Computed values

In-Ga-Zn oxide (amorphous, 2:1:2 metal atomic ratio), In atom (bonded to 6 O at 2.09 to 2.40 Å), defect-free, melt-quenched sample 3
functional: r2SCAN
remark: such values missed their lab check, which had only other elements; a learned potential made the glass; the sign means little, as η is near 1
quadrupole coupling C_Q of ¹¹⁵In: 158 MHz
field-gradient asymmetry η: 0.94

CH overlayer on the Al-terminated (110) face of γ-TiAl, in-plane cell area 1.37 nm²
functional: optB88-vdW//rev-vdW-DF2
remark: not checked against measurements; the surface itself rearranges
mean formation energy per adsorbate (8.8 per nm², against CH4(g) and H2(g)): 1.07 eV

clean (100) surface of silicon with p(2×2) ordering of buckled dimers, I atom (bonded to Si of the surface) of reacted TiI4 (split into I3Ti (on Si) and I (on Si)), coverage 0.85 × 10¹⁴ cm⁻²
functional: PBEsol ΔSCF on r2SCAN+rVV10 geometries
remark: its lab check passed, but had no case like this; other products may be lower
core-level I 3d5/2 binding energy (from the vacuum level of the adsorbate-free surface, calibrated to one measured line): 624.38 eV

electron-induced loss of a singly charged hydrogen cation from gas-phase InH(OH) leaving neutral In(OH) and 2 free electrons
functional: PBE0-D3(BJ)//ωB97X-D3(BJ)
remark: not checked against measurements
thermochemical threshold energy at 0 K: 14.52 eV

hydroxylated monoclinic ZrO2(-111), with 4.5 bridging OH per nm², reaction [C4H9O]* + Ru(tmm)(CO)3 → [C4H9O]Ru(tmm)(CO)2* + CO (Ru(tmm)(CO)3 = tricarbonyl(trimethylenemethane)ruthenium) at a full inhibitor layer of butanal (bound by butanal + H* → C4H9O*; 3.0 per nm²), 1.33 nm² cell
functional: rev-vdW-DF2//r2SCAN+rVV10
remark: not checked against measurements; the separated products may be too high
reaction energy (from the separated reactants to the separated products): 1.61 eV

bare Pt(111), one impact of a neutral 4 eV Xe atom, incident at 45° from the normal, on a line that passes 1.40 Å from Pt at the top and 1.12 Å from Pt at the top, slab at 0 K
functional: r2SCAN molecular dynamics
remark: not checked against measurements; one trajectory, not a mean
kinetic energy of the reflected Xe: 2.40 eV
share of its energy that the reflected Xe keeps: 59.9 %
exit angle of the reflected Xe (from the normal): 57 degrees
scattering angle of the reflected Xe (from its incident direction): 78 degrees

amorphous HfO2 with 6.7 OH per nm², reaction O-H* + HfI4 → O-HfI3* + HI, 1.19 nm² cell, gas at 10 Pa
functional: transition-state theory on rev-vdW-DF2//r2SCAN+rVV10
remark: this method missed its lab check on sticking probabilities; one patch of a glass that a learned potential made; with estimated vibrations
Arrhenius activation energy of the reaction from the adsorbed state (250 °C): 0.53 eV
log10 of the rate constant of the reaction from the adsorbed state in s⁻¹ (250 °C): 7.3
log10 of the reverse rate constant in s⁻¹ (250 °C): 10.0
log10 of the reaction probability per collision (250 °C): 0.0

reaction Co(Me-amd)* + O* → Co(CH3NC(CH3)NCH2)* + OH* on Co(0001), Me-amd: N,N'-dimethylacetamidinate
functional: harmonic transition-state theory on RPBE//rev-vdW-DF2
log10 of the forward rate constant in s⁻¹ (200 °C, per site at unit coverages): -2.7
log10 of the forward rate constant in s⁻¹ (300 °C, per site at unit coverages): -0.1
log10 of the forward rate constant in s⁻¹ (400 °C, per site at unit coverages): 1.8
log10 of the backward rate constant in s⁻¹ (300 °C, per site at unit coverages): -3.3

gas-phase ion-pair formation e⁻ + Ir(allyl)(CO)3 → Ir(CO)3⁻ + allyl⁺ + e⁻
functional: r2SCAN-D4//ωB97X-D3(BJ)
remark: not checked against measurements
thermochemical threshold energy at 0 K: 8.21 eV

gas-phase dissociative electron attachment e⁻ + RhMeCl2 → RhCl2⁻ + CH3
functional: PBE0-D3(BJ)//ωB97X-D3(BJ)
remark: not checked against measurements; a ground state's spin is unsure
thermochemical threshold energy at 0 K: -1.24 eV

RuF* on SiF-precovered Ru(0001), 7.9 SiF nm⁻², in-plane cell area 1.02 nm²
functional: optB88-vdW//rev-vdW-DF2
remark: the same calculation in rev-vdW-DF2 missed its lab check on clean surfaces; the layer rearranges into a lower form than its reference; the search may have missed a lower arrangement of the layer
formation energy (against Ru(s), HF(g) and H2(g)): 0.51 eV
change in adsorption energy from the clean surface (positive if weaker): 0.40 eV

wurtzite ZnO in P63mc, Cu on Zn's site, in its lowest form at each charge
functional: r2SCAN
remark: not checked against measurements
relaxation volume (charge +1, Fermi level at the valence band top): 0.2 Å³
relaxation volume (charge +1, Fermi level at the conduction band bottom): 1.9 Å³
slope of the formation energy with tensile biaxial strain in the (001) plane (charge +1, Fermi level at the valence band top): 24 meV/%
slope of the formation energy with tensile strain under uniaxial stress along [100] (charge +1, Fermi level at the valence band top, minimum over orientations): 6 meV/%
slope of the formation energy with tensile strain under uniaxial stress along [100] (charge +1, Fermi level at the valence band top, maximum over orientations): 6 meV/%